DFT results

HSE06 gives the F<sub>O</sub>-Be<sub>Ga</sub> associate in β-gallia (#12) (charge +1, spin 1/2, on the Ga site with 4 O at a mean 1.84 Å and the O site with 3 Ga at a mean 1.91 Å, about C1 symmetry, nucleus: Ga with 4 O at 1.83 to 1.87 Å, 3.25 Å from the atom with the most spin) a ⁶⁹Ga quadrupole coupling constant of 20.4 MHz, an EFG asymmetry parameter η of 0.66, a N↑ − N↓ in the atom's Voronoi cell of -0.003 electrons, a PAW-sphere s spin population of the atom of -0.001 electrons, an atomic p spin population ρ<sub>p</sub> (PAW sphere) of -0.003 electrons and a d-orbital spin population in the atom's PAW sphere of 0.001 electrons.
r²SCAN with semicore states predicts that an O atom (bonded to 1 In, 1 Ga and 1 Zn at 1.82 to 2.10 Å) in amorphous In-Ga-Zn oxide (In:Ga:Zn = 5:1:6) (defect-free, quenched sample 6) (remark: such values missed their lab check; a learned potential made the glass) has an electric quadrupole coupling constant C_Q of the O-17 nucleus of 5.32 MHz.
PBEsol on HSE06 geometries gives Ag<sub>Ge</sub> in argutite (germanium oxide) (charge 0, spin 1/2, about D2h symmetry, nucleus: O with 3 Ge at 1.86 to 1.89 Å, 4.38 Å from the atom with the most spin, mean of 2 alike) a ¹⁷O hyperfine coupling (A<sub>xx</sub> + A<sub>yy</sub> + A<sub>zz</sub>)/3 of -18.0 MHz, a ¹⁷O anisotropic hfi parameter (A∥ − a)/2 of -4.49 MHz, an electric quadrupole interaction constant eQV_zz/h of O-17 of 7.71 MHz and a N↑ − N↓ in the atom's Voronoi cell of 0.026 electrons.
rev-vdW-DF2 predicts that CH<sub>2</sub>C(CH<sub>2</sub>)NC(CH<sub>2</sub>)N on the Ni/Si-terminated NiSi(010) surface (b < a < c setting) (remark: the surface itself rearranges) has a net Bader charge of the adsorbate of -2.73 e, a work function change upon adsorption at one adsorbate per 1.16 nm² of -0.65 eV and a largest harmonic frequency of the adsorbed species of 3121 cm⁻¹.